Calculated properties

Compound  System  Functional  Remark  298 K enthalpy referenced to the isolated reactants [kJ/mol]
reactant complex of the gas-phase ligand exchange Co(EtCp)2 + AlH3 → CoH(EtCp) + AlH2(EtCp)  spin-1/2 state  ωB97M-V//ωB97X-D3(BJ)  not checked against measurements  -24.9
the reactant complex of the gas-phase protolysis ScCp2Cl + HCOOH → Sc(HCOO)Cp2 + HCl  singlet  PBE0-D3(BJ)//ωB97X-D3(BJ)  not checked against measurements  -109.3
post-reactive complex in the gas-phase reaction of Rh(CH₂CHCH₂)(CO)₂ with PH₃ to give Rh(PH₂)(CO)₂ and CH₃CHCH₂  S = 0  r2SCAN-D4//ωB97X-D3(BJ)  not checked against measurements  -44.1
the reactant complex of the gas-phase reaction MoO2Br2 + Si(NH2)4 → MoO2(NH2)Br + SiBr(NH2)3  singlet; second reactant: a molecular model of an amino group; surface modeled: silicon nitride  r2SCAN-D4//ωB97X-D3(BJ)  not checked against measurements  -92.8
product adduct in the gas-phase ligand-exchange reaction of Ti(CH₃)₂F₂ with Al(CH₃)₃ to give Ti(CH₃)₃F and Al(CH₃)₂F  S = 0  PW6B95-D3(BJ)//ωB97X-D3(BJ)  not checked against measurements  -100.1
product complex of the gas-phase silylation Co(EtCp)2 + SiH4 → Co(EtCp)(SiH3) + EtCpH  doublet; EtCpH: 1-ethylcyclopentadiene  PBE0-D3(BJ)//ωB97X-D3(BJ)  not checked against measurements  33.6
reactant complex of the gas-phase abstraction Ru(chd)(CO)3 + O → Ru(cyclo[CH2CHCHCHCHCH])(CO)3 + OH  triplet; chd: 1,3-cyclohexadiene  r2SCAN-D4//ωB97X-D3(BJ)  not checked against measurements  -155.5